Calculated properties

With r2SCAN, we obtain for a N3≡Ga• dangling bond near the SiO2/Al0.25Ga0.75N polar-face interfaces (0.6 Å into the Al0.25Ga0.75N from interface 1, the metal face, (0001), of Al0.25Ga0.75N against SiO2, total charge 0, reaction: Ga-H + H′2 → Ga-H′ + HH′) (remark: one path at one site in one model; more than one step, with one saddle converged; only H's modes are counted, with one too many at the saddle; not checked against measurements) a zero-point correction to the forward barrier (with hydrogen) of -0.016 eV, a zero-point correction to the forward barrier (with deuterium) of -0.011 eV, a zero-point correction to the reverse barrier (with hydrogen) of -0.016 eV, a zero-point correction to the reverse barrier (with deuterium) of -0.012 eV, a zero-point correction to the reaction energy (with hydrogen) of 0.001 eV and a zero-point correction to the reaction energy (with deuterium) of 0.001 eV.

With r2SCAN, we obtain for O vacancy in the vicinity of the a-SiO2/a-HfO2 interface (2.9 Å into the amorphous HfO2 from interface 2, total charge +1, reaction: H in the O vacancy → the vacancy + H on a nearby anion) (remark: one path at one site in one model; the products have a lower arrangement; only H's modes are counted, with one too many at the saddle; not checked against measurements) a zero-point correction to the forward barrier (with hydrogen) of 0.021 eV, a zero-point correction to the forward barrier (with deuterium) of 0.015 eV, a zero-point correction to the reverse barrier (with hydrogen) of -0.089 eV, a zero-point correction to the reverse barrier (with deuterium) of -0.063 eV, a zero-point correction to the reaction energy (with hydrogen) of 0.110 eV and a zero-point correction to the reaction energy (with deuterium) of 0.078 eV.

Calculations on vacant O site near the junction of GeO2 with the (001) surface of Ge (1.9 Å into the amorphous GeO2 from interface 1, total charge 0, reaction: Ge-Ge + H2O → Ge-OH + H-Ge) with r2SCAN (remark: one path at one site in one model; may include a change elsewhere in the stack; the products have a lower arrangement; only H's modes are counted, with one too many at the saddle; not checked against measurements) yield a zero-point correction to the forward barrier (with hydrogen) of -0.067 eV, a zero-point correction to the forward barrier (with deuterium) of -0.048 eV, a zero-point correction to the reverse barrier (with hydrogen) of 0.042 eV, a zero-point correction to the reverse barrier (with deuterium) of 0.030 eV, a zero-point correction to the reaction energy (with hydrogen) of -0.109 eV and a zero-point correction to the reaction energy (with deuterium) of -0.077 eV.

With r2SCAN, we obtain for a dangling bond on a Ge atom back-bonded to two Ge and one Si, near the interface between SiO2 and unstrained Si0.25Ge0.75(001) (0.5 Å into the Si0.25Ge0.75 from interface 2, total charge 0, reaction: Ge• + HCl → Ge-Cl + H) (remark: one path at one site in one model; the released atom ends up bonded, not free; more than one step, with one saddle converged; the reactants have a lower arrangement; only H's modes are counted; not checked against measurements) a zero-point correction to the forward barrier (with hydrogen) of -0.071 eV, a zero-point correction to the forward barrier (with deuterium) of -0.050 eV, a zero-point correction to the reverse barrier (with hydrogen) of -0.094 eV, a zero-point correction to the reverse barrier (with deuterium) of -0.067 eV, a zero-point correction to the reaction energy (with hydrogen) of 0.023 eV and a zero-point correction to the reaction energy (with deuterium) of 0.016 eV.

Calculations on a threefold-coordinated Si atom with one dangling bond and three Si neighbours, near the interface between HfSiO4 and Si(001) (0.5 Å into the Si from interface 2, the lower (001) face of Si against HfSiO4, total charge 0, reaction: Si• + HF → Si-F + H) with r2SCAN (remark: one path at one site in one model; the released atom ends up bonded, not free; only H's modes are counted; not checked against measurements) yield a zero-point correction to the forward barrier (with hydrogen) of -0.188 eV, a zero-point correction to the forward barrier (with deuterium) of -0.133 eV, a zero-point correction to the reverse barrier (with hydrogen) of -0.088 eV, a zero-point correction to the reverse barrier (with deuterium) of -0.062 eV, a zero-point correction to the reaction energy (with hydrogen) of -0.100 eV and a zero-point correction to the reaction energy (with deuterium) of -0.070 eV.

With rev-vdW-DF2, we obtain for the reaction Ti(N(CH3)2)3(Cp)* → Ti(cyclo[CCHCHCHCH])(N(CH3)2)3* + H* on N/Ti-terminated TiN(100) a zero-point correction to the forward barrier of -0.19 eV.

Calculations on a •N≡Ga3 center near the interface of Al2O3 on GaN(0001) (1.0 Å into the GaN from interface 2, the N face, (000-1), of GaN against Al2O3, total charge 0, reaction: N-H → bare N + H on a nearby anion) with r2SCAN (remark: one path at one site in one model; only H's modes are counted; not checked against measurements) yield a zero-point correction to the forward barrier (with hydrogen) of -0.154 eV, a zero-point correction to the forward barrier (with deuterium) of -0.109 eV, a zero-point correction to the reverse barrier (with hydrogen) of -0.133 eV, a zero-point correction to the reverse barrier (with deuterium) of -0.094 eV, a zero-point correction to the reaction energy (with hydrogen) of -0.021 eV and a zero-point correction to the reaction energy (with deuterium) of -0.015 eV.

With r2SCAN, we obtain for a trivalent silicon defect bonded to three carbon atoms near the interface of SiO2 on the polar faces of 4H-SiC (0.8 Å into the 4H-SiC from interface 1, the Si face, (0001), of 4H-SiC against SiO2, total charge 0, reaction: Si-H → bare Si + H on a nearby anion) (remark: one path at one site in one model; the end is hardly a minimum; only H's modes are counted, with one too many at the saddle; the same calculation in HSE06 missed its lab check) a zero-point correction to the forward barrier (with hydrogen) of -0.083 eV, a zero-point correction to the forward barrier (with deuterium) of -0.059 eV, a zero-point correction to the reverse barrier (with hydrogen) of -0.111 eV, a zero-point correction to the reverse barrier (with deuterium) of -0.079 eV, a zero-point correction to the reaction energy (with hydrogen) of 0.028 eV and a zero-point correction to the reaction energy (with deuterium) of 0.020 eV.